Relaxed structures from a DFT study of N on O's site next to Zn on In's site in In2O3 (Ia-3); on the In site with 6 O at a mean 2.19 Å

They can include metastable forms, forms that only their symmetry keeps from distorting, and reference structures, such as a clean host or a free molecule. Many lattices were held, and may come from another functional. Learned potentials proposed many of the starting structures, and made any amorphous part.

A supercell with the defect (63 In, 1 N, 95 O and 1 Zn atoms, charge +3, net moment 1 μB), relaxed in HSE06:
160
Lattice="0 -10.157 -10.157 0 -10.157 10.157 -10.157 0 10.157" pbc="T T T"
In -2.226 -10.125 -7.62
In -0.015 -7.572 -7.287
O -0.964 -11.592 -6.237
O -1.406 -8.836 -6.036
In -2.612 -12.468 -5.2
In -5.045 -10.143 -5.098
O -1.45 -13.868 -4.119
O -3.626 -8.836 -4.09
O -3.825 -11.581 -3.696
O -0.964 -6.5 -3.739
In -2.228 -15.253 -2.598
In -2.198 -5.077 -2.534
In -3.011 -10.082 -2.428
In -5.038 -12.701 -2.181
In -0.01 -7.632 -2.225
N -0.262 -12.455 -1.788
O -1.332 -9.296 -1.517
O -3.606 -14.216 -1.388
O -6.408 -11.136 -1.438
O -4.148 -8.687 -1.302
O -0.973 -3.667 -1.324
O -0.785 -13.476 -1.12
O -1.412 -16.45 -0.992
O -1.418 -6.472 -0.986
O -3.701 -11.477 -0.918
In -7.617 -12.365 -0.008
In -10.151 -10.134 0.022
In -5.125 -10.145 0.034
In -2.568 -7.941 0.015
In 0 -5.102 -0.013
In -2.549 -2.879 0.009
In -2.628 -12.975 0.143
In -0.031 -10.092 0.101
O -3.639 -16.569 0.965
O -1.443 -11.465 1.029
O -6.513 -8.81 0.976
O -3.672 -6.417 0.961
O -1.43 -1.338 1.048
O -0.989 -18.867 1.349
O -6.061 -11.595 1.35
O -1.014 -8.697 1.332
O -4.117 -3.659 1.33
O -1.356 -14.256 1.414
O -4.141 -13.832 1.373
O -3.747 -9.184 1.43
O -6.421 -6.045 1.425
O -1.343 -4.112 1.421
O -8.831 -11.138 1.45
In -0.005 -12.688 2.234
In -5.09 -7.615 2.197
In -7.252 -10.166 2.52
In -2.885 -5.111 2.502
In -2.884 -15.245 2.56
In -2.23 -10.144 2.585
In -5.084 -12.701 2.905
In -5.105 -2.566 2.862
O -6.408 -14.291 3.631
O -8.765 -9.111 3.568
O -1.346 -6.076 3.631
O -3.734 -0.996 3.641
O -4.093 -16.678 3.738
O -1.336 -16.203 3.666
O -9.202 -13.816 3.713
O -3.755 -11.141 3.674
O -6.037 -8.746 3.738
O -4.11 -6.514 3.729
O -6.431 -4.101 3.677
O -0.985 -11.576 3.763
O -3.654 -13.899 4.121
O -6.524 -11.497 4.123
O -1.412 -8.816 4.105
O -8.739 -6.406 4.124
O -3.69 -3.796 4.055
In -10.007 -10.083 4.907
In -7.56 -13.089 5.023
In -7.574 -7.917 5.046
In -2.527 -17.424 5.09
In -5.065 -15.255 5.076
In -2.541 -12.359 5.107
In -5.073 -10.157 5.084
In -0.003 -10.159 5.1
In -2.555 -7.293 5.055
In -10.146 -5.058 5.102
In -5.1 -5.099 5.065
In -7.612 -2.863 5.105
O -6.498 -16.592 6.035
O -8.804 -11.471 6.024
O -1.411 -13.89 6.072
O -3.659 -8.81 6.055
O -6.498 -6.404 6.057
O -8.756 -14.368 6.345
O -6.044 -13.823 6.419
O -4.122 -11.569 6.441
O -9.197 -8.756 6.372
O -0.981 -6.484 6.406
O -5.987 -3.617 6.422
O -6.381 -19.371 6.495
O -3.731 -16.223 6.504
Zn -10.017 -12.886 6.528
O -1.347 -11.121 6.53
O -6.427 -9.171 6.487
O -3.75 -6.047 6.482
O -8.787 -4.092 6.528
In -5.098 -17.754 7.264
In -5.073 -7.616 7.272
In -7.274 -15.242 7.604
In -7.956 -10.131 7.557
In -2.883 -10.148 7.631
In -7.26 -5.069 7.629
In -10.14 -17.746 7.956
In -5.088 -12.704 7.962
O -8.829 -16.161 8.746
O -3.735 -14.262 8.733
O -8.805 -6.102 8.716
O -6.066 -16.651 8.805
O -6.573 -11.167 8.752
O -1.347 -9.127 8.752
O -4.119 -8.736 8.815
O -6.035 -6.497 8.806
O -9.19 -1.403 8.841
O -9.45 -11.799 9.002
O -8.774 -8.906 9.148
O -8.736 -18.95 9.187
O -6.502 -13.9 9.184
O -3.701 -11.494 9.201
O -6.447 -3.739 9.186
In -5.08 -15.24 10.146
In -5.102 -10.143 10.149
In -2.543 -7.931 10.145
In -7.618 -7.297 10.132
In -7.608 -17.422 10.154
In -10.122 -15.269 10.244
In -5.061 -5.095 10.154
In -7.556 -12.42 10.257
O -6.522 -8.826 11.11
O -8.729 -3.754 11.103
O -8.728 -13.906 11.184
O -9.163 -16.669 11.515
O -6.038 -11.568 11.513
O -9.183 -6.53 11.466
O -8.803 -11.132 11.557
O -3.752 -9.173 11.573
O -6.411 -6.07 11.555
In -5.081 -7.614 12.344
In -10.155 -2.557 12.344
In -7.946 -15.242 12.733
In -7.268 -10.155 12.707
In -7.946 -5.095 12.651
In -10.139 -7.639 13.024
O -8.816 -9.211 13.811
O -9.182 -13.799 13.92
O -6.035 -8.744 13.883
O -8.703 -6.456 14.204
O -6.462 -11.5 14.288
In -7.604 -7.981 15.225
In -10.131 -5.179 15.16
O -8.736 -11.489 16.228
O -9.168 -8.714 16.578
In -10.156 -12.688 17.457
In -7.957 -10.149 17.779
